Calculated properties

Compound	Method	Remark	E_a from the adsorbed reactant [eV]
the reaction SiBr2N(CH3)2* → N(CH3)2* + SiBr2* on Si-terminated Mo3Si(110)	optB88-vdW//rev-vdW-DF2	the same calculation in rev-vdW-DF2 missed its lab check	0.60